DFT results

| formula | system | theory | remark | molecular adsorption energy (negative if bound) [eV] |
|---|---|---|---|---|
| amorphous Al2O3 with 7.2 OH per nm² | bis(tert-butylimido)bis(dimethylamido)molybdenum adsorbed on a full inhibitor layer of ethanol (bound by EtOH + OH* → C2H5O* + H2O; 5.4 per nm²), 1.11 nm² cell | HSE06-D3(BJ)//r2SCAN+rVV10 | not checked against measurements; crowded by its periodic images; one patch of a glass that a learned potential made; the slab has a lower form | -0.88 |
| amorphous SiO₂ surface bearing 4.1 OH groups per nm² | MoCl5 adsorbed on a full inhibitor layer of pinacolborane (bound by HBpin + H* → BC6H12O2* + H2; 2.8 per nm²), simulation cell cross-section 1.45 nm² | HSE06-D3(BJ)//r2SCAN+rVV10 | not checked against measurements; one patch of a glass that a learned potential made; the reference layer relaxed to a lower form; the slab has a lower form | -0.75 |
| W(110)-(2×1)-O (0.5 ML, threefold hollow sites) | HfCl4 adsorbed, simulation cell cross-section 1.13 nm² | optB88-vdW//r2SCAN+rVV10 | not checked against measurements | -1.82 |
| bare Ru(0001) surface | tetrakis(tert-butoxo)hafnium adsorbed on a full inhibitor layer of ethanol (bound by EtOH → C2H5O* + ½ H2; 5.7 per nm²), simulation cell cross-section 1.57 nm² | optB88-vdW//r2SCAN+rVV10 | not checked against measurements | -1.15 |
| amorphous HfO2 with 6.7 OH per nm² | dimethylbis(methylcyclopentadienyl)hafnium adsorbed on a full inhibitor layer of butanethiol (bound by BuSH + OH* → C4H9S* + H2O; 3.3 per nm²), 1.19 nm² cell | optB88-vdW//r2SCAN+rVV10 | not checked against measurements; one patch of a glass that a learned potential made | -1.09 |
| wurtzite-structure (B4) CoO(0001) with 5.7 bridging OH per nm², standing in for the native oxide of cobalt | 3-hexyne adsorbed, simulation cell cross-section 1.40 nm² | rev-vdW-DF2//r2SCAN+rVV10 | not checked against measurements; this method nearly closes the oxide's gap | -0.54 |
| clean (100) surface of TiN | tricarbonyl(trimethylenemethane)ruthenium adsorbed on a full inhibitor layer of butanethiol (bound by BuSH → C4H9S* + ½ H2; 5.6 per nm²), less one molecule per cell,, simulation cell cross-section 1.78 nm² | optB88-vdW//r2SCAN+rVV10 | not checked against measurements; the reference layer relaxed to a lower form | -0.60 |
| model native oxide of Mo: a-MoO₃, 4.1 OH nm⁻² | bis(cyclopentadienyl)dihydridomolybdenum adsorbed, simulation cell cross-section 1.46 nm² | HSE06-D3(BJ)//r2SCAN+rVV10 | not checked against measurements; one patch of a glass that a learned potential made | -2.42 |
| amorphous Si₃N₄ with 4.3×10¹⁴ cm⁻² NH₂ and 4.3×10¹⁴ cm⁻² NH | tricarbonyl(trimethylenemethane)ruthenium adsorbed on a full inhibitor layer of dichlorodimethylsilane (bound by SiMe2Cl2 + H* → SiC2H6Cl* + HCl; 2.6 per nm²), simulation cell cross-section 1.16 nm² | rev-vdW-DF2//r2SCAN+rVV10 | not checked against measurements; one patch of a glass that a learned potential made; the slab has a lower form | -0.49 |
| Si(100)-(2×1), with one OH and one H on each dimer, and every OH on the same side of the row | aniline adsorbed, 1.18 nm² cell | r2SCAN+rVV10 | not checked against measurements | -0.77 |
| bare Mo(110) surface | Mo(CO)6 adsorbed on a full inhibitor layer of benzotriazole (bound by benzotriazole → C6H5N3*; 2.0 per nm²), less one molecule per cell,, simulation cell cross-section 1.54 nm² | optB88-vdW//r2SCAN+rVV10 | not checked against measurements; the adsorbed molecule has taken so much charge that it has all but reacted | -4.56 |
| bare Cu(111) | HfCl4 adsorbed on a full inhibitor layer of diethyl sulfide (bound by Et2S → C4H9S* + ½ H2; 2.7 per nm²), less one molecule per cell,, 1.48 nm² cell | optB88-vdW//r2SCAN+rVV10 | not checked against measurements | -1.23 |
| amorphous TiO₂ surface bearing 4.1 OH groups per nm² | tricarbonyl(trimethylenemethane)ruthenium adsorbed on a full inhibitor layer of pyridine (bound by pyridine + H* → C5H6N*; 1.4 per nm²), simulation cell cross-section 1.46 nm² | optB88-vdW//r2SCAN+rVV10 | not checked against measurements; one patch of a glass that a learned potential made; the reference layer relaxed to a lower form | -0.86 |
| bare Pt(111) surface | MoCl5 adsorbed on a full inhibitor layer of bis(dimethylamino)dimethylsilane (bound by SiMe2(NMe2)2 → SiC6H17N2* + ½ H2; 1.2 per nm²), less one molecule per cell,, simulation cell cross-section 1.67 nm² | optB88-vdW//r2SCAN+rVV10 | not checked against measurements; its electronic state is in doubt | -2.91 |